Compound & Space group & Functional & Computed onset above band gap [eV] & Onset of direct absorption at 10 per μm [eV] & Direct absorption at 589 nm [per μm] & Efficiency of an ideal solar cell 0.5 μm thick by direct absorption [%] \\
\hline
GaZn2AgSe4 & I-42m, no. 121 & r²SCAN shifted to the HSE06 gap & 0.07 & 3.12 & 3.2 & 23.9 \\